We ran r2SCAN+D3(BJ) on SnGeSeS3 [Pm] (remark: doubtful: it includes the strain energy of another functional's geometry) and found that its E_mix (ref. SnGeSe4 and SnGeS4, both P2/m) is 3.138 meV per atom.